First-principles data

gas-phase ligand exchange Al(CH3CH(CH3)O)(CH3)2 + SiCl(CH3)3 → Al(CH3CH(CH3)O)(CH3)Cl + Si(CH3)4; PW6B95-D3(BJ)//ωB97X-D3(BJ) (remark: not checked against measurements); enthalpy of reaction at 298 K: -54.3 kJ mol⁻¹
gas-phase abstraction Rh(MeCp)(chd) + O → Rh(cyclo[C(CH2)CHCHCHCH])(chd) + OH, chd: 1,3-cyclohexadiene; PW6B95-D3(BJ)//ωB97X-D3(BJ) (remark: the same calculation in ωB97M-V missed its lab check on transition metals' reaction enthalpies); enthalpy of reaction at 298 K: -52.9 kJ mol⁻¹
gas-phase formation of WH₄F₂ and HF from WH₃F₃ and H₂ by protonolysis; PBE0-D3(BJ)//ωB97X-D3(BJ) (remark: the same calculation in ωB97M-V missed its lab check on transition metals' reaction enthalpies); enthalpy of reaction at 298 K: 100.6 kJ mol⁻¹
the gas-phase protolysis Ti(NH2)Br3 + NH3 → Ti(NH2)2Br2 + HBr; CCSD(T)//ωB97X-D3(BJ) (remark: the same calculation in ωB97M-V missed its lab check on transition metals' reaction enthalpies); enthalpy of reaction at 298 K: 67.2 kJ mol⁻¹
the gas-phase protolysis Cu(dmap)2 + (CH3)2NNH2 → Cu(CH3N(CH3)NH)(dmap) + Hdmap, Hdmap: 1-dimethylamino-2-propanol, dmap: 1-dimethylamino-2-propoxide; ωB97M-V//ωB97X-D3(BJ) (remark: this method missed its lab check on transition metals' reaction enthalpies); enthalpy of reaction at 298 K: 87.0 kJ mol⁻¹; reaction Gibbs free energy (T = 100 °C, p = 1 bar): 73.8 kJ mol⁻¹; reaction Gibbs free energy (T = 200 °C, p = 1 bar): 70.8 kJ mol⁻¹; reaction Gibbs free energy (T = 300 °C, p = 1 bar): 67.7 kJ mol⁻¹; reaction Gibbs free energy (T = 400 °C, p = 1 bar): 64.7 kJ mol⁻¹
gas-phase ligand exchange via proton transfer In(CH₃)₃ + HN(CH₃)₂ → In(N(CH₃)₂)(CH₃)₂ + CH₄; PBE0-D3(BJ)//ωB97X-D3(BJ); enthalpy of reaction at 298 K: -44.9 kJ mol⁻¹
gas-phase reaction Ru(cyclo[CHCHCHCHN])(EtCp) + Si(OH)3(Si(OH)3) → Ru(cyclo[CHCHCHCHN])(Si(OH)3) + Si(OH)3(cyclo[C(CH2CH3)CHCHCHCH]), second reactant: a molecular model of an oxygen vacancy, which is an Si-Si bond; surface modeled: silica; PW6B95-D3(BJ)//ωB97X-D3(BJ) (remark: not checked against measurements; the new group bends back onto the metal, which a surface may not allow); enthalpy of reaction at 298 K: 292.3 kJ mol⁻¹
gas-phase ligand exchange YCp3 + Al(CH3)3 → Y(CH3)Cp2 + Al(CH3)2Cp; PBE0-D3(BJ)//ωB97X-D3(BJ) (remark: not checked against measurements); enthalpy of reaction at 298 K: 114.9 kJ mol⁻¹
gas-phase abstraction reaction between Rh(Me-amd)(CO)₂ and oxygen atoms producing Rh(CH₃NC(CH₃)NCH₂)(CO)₂ plus OH, Me-amd: N,N'-dimethylacetamidinate; r2SCAN-D4//ωB97X-D3(BJ) (remark: the same calculation in ωB97M-V missed its lab check on transition metals' reaction enthalpies); enthalpy of reaction at 298 K: -95.9 kJ mol⁻¹
gas-phase abstraction MoO2(acac)2 + CH3 → MoO2(CH3C(O)CHC(CH2)O)(acac) + CH4, acac: acetylacetonate; PW6B95-D3(BJ)//ωB97X-D3(BJ) (remark: the same calculation in ωB97M-V missed its lab check on transition metals' reaction enthalpies); enthalpy of reaction at 298 K: -57.8 kJ mol⁻¹
the gas-phase ligand exchange MoHCl4 + SiH4 → MoH2Cl3 + SiH3Cl; ωB97M-V//ωB97X-D3(BJ) (remark: not checked against measurements); enthalpy of reaction at 298 K: -48.9 kJ mol⁻¹; reaction Gibbs free energy (T = 100 °C, p = 1 bar): -59.5 kJ mol⁻¹; reaction Gibbs free energy (T = 200 °C, p = 1 bar): -62.6 kJ mol⁻¹; reaction Gibbs free energy (T = 300 °C, p = 1 bar): -65.8 kJ mol⁻¹; reaction Gibbs free energy (T = 400 °C, p = 1 bar): -69.1 kJ mol⁻¹
gas-phase formation of GeCl₂F₂ and HCl from GeCl₃F and HF by protonolysis; PBE0-D3(BJ)//ωB97X-D3(BJ); enthalpy of reaction at 298 K: 9.6 kJ mol⁻¹
gas-phase reaction Hf(MeCp)2(CH3)2 + SiH(NH2)3 → HfH(MeCp)2(CH3) + Si(CH3)(NH2)3, second reactant: a molecular model of a hydride on nitride; surface modeled: silicon nitride; PBE0-D3(BJ)//ωB97X-D3(BJ) (remark: not checked against measurements); enthalpy of reaction at 298 K: -23.1 kJ mol⁻¹
gas-phase formation of MoCl₂I₂ and HCl from MoCl₃I and HI by protonolysis; PW6B95-D3(BJ)//ωB97X-D3(BJ) (remark: the same calculation in ωB97M-V missed its lab check on transition metals' reaction enthalpies); enthalpy of reaction at 298 K: -10.7 kJ mol⁻¹
gas-phase oxidative-addition reaction [Ir(acac)(CO)₂] + H₂S → [IrH(acac)(SH)(CO)₂], acac: acetylacetonate; PW6B95-D3(BJ)//ωB97X-D3(BJ) (remark: the same calculation in ωB97M-V missed its lab check on transition metals' reaction enthalpies); enthalpy of reaction at 298 K: -10.7 kJ mol⁻¹
the gas-phase silylation Cu(dmap)2 + SiHCl3 → Cu(SiCl3)(dmap) + Hdmap, Hdmap: 1-dimethylamino-2-propanol, dmap: 1-dimethylamino-2-propoxide; r2SCAN-D4//ωB97X-D3(BJ) (remark: not checked against measurements); enthalpy of reaction at 298 K: 75.9 kJ mol⁻¹